1. NaLi3Nb8O22 (P1, #1): r²SCANh mean atomic volume 12 Å³/atom
2. NpIn3 (Pm-3m, #221): r²SCAN mean atomic volume 25 Å³/atom